Simulation summary

When ordered Ga0.25Al0.75As0.25Sb0.75 (R3m) is calculated with TASK, the theoretical min. direct gap is 1.296 eV.
When Na2LiGaF6 (Fm-3m) is calculated with DFT-HSE06, the theoretical min. direct gap is 8.402 eV.
We ran DFT-r2SCAN on Sr3Sc2O6 (I4/mmm) ((001) plane strained biaxially by +2.4%) and found that its theoretical min. direct gap is 3.149 eV.
When BaO (P4_2/mnm) is calculated with HISS+SOC, the theoretical min. direct gap is 3.713 eV. Experiment gives BaO (NaCl type, Fm-3m) a smallest direct gap of 3.98 eV (single crystal, 2 K, direct gap at X point).
We ran TM on BaB2GeO6 (R-3) (under uniaxial strain of -1.5% in the [0001] direction) and found that its theoretical min. direct gap is 4.596 eV.
We ran revTPSS on InGa2BP4 (Pm) and found that its theoretical min. direct gap is 0.558 eV.
When SrCaNCl (R-3m) is calculated with GW (G0W0 from r²SCAN), the theoretical min. direct gap is 3.586 eV.
We ran DFT (LDA) on Cd2PbS3 (P63mc) and found that its theoretical min. direct gap is 1.431 eV.
We ran DFT-HSE06 on WTe2 (R3m) and found that its theoretical min. direct gap is 1.603 eV.
We ran DFT-PBEsol on CsBeSb (P-6m2) and found that its theoretical min. direct gap is 0.846 eV.
We ran r²SCAN0+SOC on Rb2PoI6 (I4/m) and found that its theoretical min. direct gap is 2.536 eV.
We ran DFT (LDA) on Cs3Br2I (P-3m1) (constrained to the Cs3Cl2I lattice) and found that its theoretical min. direct gap is 3.769 eV.